Simulation summary

HfSnZrSe5Te (#8) by r2SCAN+rVV10 (remark: doubtful: it includes the strain energy of another functional's geometry) -> energy of mixing from Hf2ZrSe5Te and Sn2ZrSe5Te in the Cm structure 18.96 meV/atom